compound & space group & case & theory & remark & result \\
\hline
In2AsSb & P4/nmm & started as Pmmn & HSE06 hybrid DFT & doubtful & density of states within about 0.2 eV of the Fermi level 0.276 states/eV per atom \\
MnH12TeO9 & R3, #146 & external pressure of 3 GPa & mBEEF & - & largest spin moment on one atom 4.623 μB \\
rhombohedral NiCr$_{2}$SnO$_{6}$ & #146 & +1.5% biaxial strain in the (11-20) plane & r2SCAN meta-GGA & - & magnetic moment 0.40 μB/atom \\
tetragonal As$_{2}$O$_{2}$Te & #139 & - & HSE06 hybrid DFT & - & lowest optical phonon at the zone centre (negative if imaginary) -258.4 cm⁻¹ \\
tetragonal In$_{5}$GaTe$_{8}$ & #82 & - & PET-MAD-S 1.6 (machine-learned potential) & - & volume 33.0 Å³/atom \\
beta-Si$_{3}$N$_{4}$ & - & -1.6% uniaxial strain along [0001] & DFT (PBEsol) & - & hole mass (harmonic mean over directions) 1.067 m_e; energy relative to the unstrained cell 4.455 meV/atom; uniaxial stress, positive in tension -8.318 GPa \\
tetragonal Hf$_{5}$CoZn$_{4}$ & #123 & - & HSE06 hybrid DFT & - & density of states within about 0.2 eV of the Fermi level 0.355 states/eV per atom \\
tetragonal Pt$_{3}$Mg & #139 & - & DFT (PBEsol) & - & elastic constant C13 171.1 GPa; elastic constant C33 278.9 GPa; elastic constant C44 92.72 GPa; Poisson's ratio (Hill average) 0.336; longitudinal speed of sound in a polycrystal 4.300 km/s; transverse speed of sound in a polycrystal 2.137 km/s \\